DFT results

Crystal; Symmetry; experimental value; Method; Remark; Formation energy [eV/atom]
BaCoSiO6; P312; -; r²SCAN; not the ground state; -2.0
tricopper antimonide; I4/mmm; Cu3Sb (phase not stated): formation enthalpy -2.5 kcal/mol (298 K); r²SCAN+rVV10; -; 0.1
HfZr2TiO8; Imm2; -; LAK; doubtful: it includes the strain energy of another functional's geometry; -3.7
CaZnAl2; R-3m; -; r²SCAN+D3(BJ)+SOC; -; -0.2
NaRa2O6Br; Fm-3m; -; r²SCAN; -; -1.5
BaIr2Cd; R-3m; -; HSE06; -; -0.1
Ti4B2PSe; P-6m2; -; HSE06; doubtful: it includes the strain energy of another functional's geometry; -1.0
Ge5SSe4; C2/m; -; PET-MAD-S 1.6 (machine-learned potential); -; -0.1
ScPdCdZn; F-43m; -; MACE-MPA-0 (machine-learned potential); -; -0.5
Zn4S3Te; Pmm2; -; rVV10; -; -0.5
CuInC4N4; P-43m; -; HSE06; doubtful: it includes the strain energy of another functional's geometry; 0.4
α-aluminium fluoride; R-3c; formation enthalpy -1504.1 kJ/mol (hexagonal, 298 K); r²SCAN+D3(BJ)-ATM; -; -3.9
In2Ga3N5; Imm2; -; r²SCAN; -; -0.4
Zr6AgP2; P-62m; -; PBEsol; -; -0.7
Ge3Si11; R3m; -; PET-OMAD-S (machine-learned potential); -; 0.0
Sn3TeSeI2; Cm; -; PBEsol; -; -0.5